DFT results

| compound | system | method | remark | result |
|---|---|---|---|---|
| Si$_{0.5}$Ge$_{0.5}$(100) fully covered by OH–Si–Ge–H dimers, with the adsorbates on alternating sides of the row | etch step (*Ge)(*GeH)(*Si)Si(OH) + HF(g) + H2O(g) → (*Ge)(*GeH)SiF(OH) + *SiH + H2O(g) (HF breaking the Si-Si back bond, with H2O as the proton's relay), at the Si that starts bonded to O at 1.66, Si at 2.36, Ge at 2.40 and Ge at 2.47 Å, whose 2.36 Å bond breaks, 1.22 nm² cell | r²SCAN+rVV10 | one random arrangement of the alloy | zero-point correction to the co-adsorption energy of both molecules before reaction 0.21 eV |
| OH-terminated amorphous SiO$_{2}$ (4.1 OH nm⁻²) | etch step (*O)3Si(OH) + H2O(g) + NH3(g) → (*O)2Si(OH)2 + *OH + NH3(g) (H2O breaking the Si-O back bond, with NH3 as the proton's relay), at the Si that starts bonded to O at 1.59, O at 1.62, O at 1.64 and O at 1.65 Å, whose 1.62 Å bond breaks, 1.45 nm² cell | r²SCAN+rVV10 | one patch of a glass that a learned potential made; one site of one small amorphous model; the surface is metastable, as it has a lower form | zero-point correction to the co-adsorption energy of both molecules before reaction 0.18 eV; zero-point correction to the reaction energy (from the separated reactants to the separated products) 0.10 eV |